Computed values

1. RuFe2Pd (space group P4/mmm), under an applied pressure of 2 GPa: DFT-r2SCAN (remark: doubtful) DOS within ~0.4 eV of EF 0.696 states/eV per atom, maximum local spin moment 3.396 μB
2. MnFe2CoNi8 (space group Pmm2), uniaxial [010] strain of +2.4%: DFT-PBE DOS within ~0.4 eV of EF 0.846 states/eV per atom, spin polarization ratio near the Fermi energy -37.87 %, maximum local spin moment 3.300 μB, energy relative to the unstrained structure 3.497 meV atom⁻¹, longitudinal stress in uniaxial tension (+) or compression (−) 4.280 GPa